Calculated properties

Calculations on a C atom (in C6H16NSi; bonded to 3 H and C; one of 4 alike) of reacted SiH3(NiPr2) (split into C6H16NSi (on Cu) and H (on Cu)) on Cu(100) (clean surface) (areal coverage of 0.99 per square nanometer) with r2SCAN ΔSCF on r2SCAN+rVV10 geometries (remark: its lab check passed, but had no case like this; other products may be lower; the hole is probably overscreened in this small cell; a charge-transfer final state, so the main line may lie higher) yield a core-level C 1s binding energy (from the Fermi level, calibrated to one measured line) of 284.97 eV.
Calculations on a single Fe adatom at a close-packed step on vicinal W(110) with transition-state theory on r2SCAN+rVV10 (remark: this method missed its lab check on barriers; the slab's magnetism may be an artefact) yield a rate per path of hopping along the step's foot (25 °C) of 390 s⁻¹, a rate per path of hopping along the step's foot (100 °C) of 38000 s⁻¹, a rate per path of hopping along the step's foot (250 °C) of 7.2e+06 s⁻¹ and a rate per path of hopping along the step's foot (400 °C) of 1.3e+08 s⁻¹.
Calculations on the aqueous conversion of [Sn(C2H7NO)(OH)(H2O)]⁺ (distorted seesaw, singlet, ligand bound by 1 alcohol OH and 1 amine N, protonated at coordinated alcohol O) to [Sn(C2H6NO)(H2O)2]⁺ (seesaw, singlet, ligand bound by 1 alcohol O and 1 amine N) (balanced by liquid water; ligand, in any protonation state: ethanolamine) with PBE0-D3(BJ)/SMD//B3LYP-D4 with no outer waters (remark: not checked against measurements) yield a standard Gibbs energy change at 25 °C of 3.1 kJ/mol.
With r²SCAN, we obtain for a Ga atom (bonded to 5 O; 3.99 Å from the defect) at an O vacancy (charge +2; the missing O was bonded to 1 In and 2 Ga; nearest metals Ga at 2.5 Å, In at 2.7 Å, In at 3.4 Å, Ga at 3.6 Å and Ga at 3.7 Å) in amorphous indium gallium oxide with an atomic In:Ga ratio of 1:5 (remark: such values missed their lab check; a learned potential made the glass; includes a lasting rearrangement of the glass) a quadrupole coupling C_Q of ⁷¹Ga of 7.8 MHz and a field-gradient asymmetry η of 0.35.
With TASK on r2SCAN geometries, we obtain for InAlP2 (P-4m2) with Cd on 6.25% of the In sites (6.8×10²⁰ cm⁻³) (ordered alloy, periodic array of neutral dopants, at the undoped r2SCAN lattice, no spin-orbit coupling) (remark: not checked against measurements; the band edge that is followed isn't the host's outermost in this method) a calculated band gap of the undoped host of 2.574 eV.
Calculations on a C atom (bonded to 3 H and C; one of 2 alike) of intact adsorbed acetone on clean m-HfO2(-111) (areal coverage of 0.76 per square nanometer) with PBEsol ΔSCF on r2SCAN+rVV10 geometries (remark: its lab check passed, but had no case like this; a bond of the surface opens) yield a core-level C 1s binding energy (from the vacuum level of the adsorbate-free surface, calibrated to one measured line) of 289.55 eV.
Calculations on interstitial Co in wurtzite AlN (P63mc) (charge +1, 2 unpaired electrons, no free-carrier scattering, averaged over directions) with PBEsol (partly with r2SCAN force constants) + T-matrix and Boltzmann transport (remark: the same calculation in r2SCAN missed its lab check on dopants that give free carriers; the defect's scattering is probably a little low; leaves out scattering by the defect's spin or reorientation) yield a threshold defect concentration (lowering the lattice thermal conductivity at 300 K by 10%) of 5e+18 cm⁻³ and a threshold defect concentration (lowering the lattice thermal conductivity at 300 K by 50%) of 7.4e+19 cm⁻³.
Calculations on one C atom captured by the Ti monovacancy in RuTi (Pm-3m, #221) (carbon with 4 Ru and 1 Ti in its coordination shell) with RPBE on rescaled r2SCAN geometries (remark: not checked against measurements) yield a binding energy of interstitial C to the vacancy (positive if they attract, without zero-point energy) of 0.15 eV and a binding energy of interstitial C to the vacancy (positive if they attract, with zero-point energy from r2SCAN) of 0.20 eV.
With HSE, we obtain for a Ge vacancy near the interface of SiO2 on Ge(001) (4.9 Å into the Ge from interface 1, at a site bonded to 4 Ge) (remark: one site in one model; this method missed its lab check) an isotropic Ge-73 hyperfine coupling of the atom with the most spin (charge state -1) of -159.1 MHz.
With RPBE on r2SCAN geometries, we obtain for Ta on Hf's site in HfB2 (P6/mmm) (rich limits set by the pure elements or spontaneous vacancies, ignoring other compounds) (remark: not checked against measurements; may not be converged with the cell's size) a solution energy (Hf-rich, Ta from bulk Ta) of 0.89 eV and a solution energy (B-rich, Ta from bulk Ta) of -2.04 eV.
Calculations on silicon carbide (F-43m, #216) (strained along the (111) plane normal, no lateral cell relaxation) with r²SCAN yield a strain energy (at 16.5% tensile strain) of 346.6 meV/atom and a strain energy (at 18% tensile strain) of 391.0 meV/atom.
With r²SCAN, we obtain for interstitial Br in MoN (Pnma) (another low site, Br takes a site of N and pushes that atom out, Br next to 6 Mo and 9 N, host N displaced off the lattice sites, 0.12 Å from the nearest ideal N site) a vibrational energy ħω of Br in the fixed host (lowest of three modes) of 32 meV, a vibrational energy ħω of Br in the fixed host (middle of three modes) of 36 meV and a vibrational energy ħω of Br in the fixed host (highest of three modes) of 37 meV.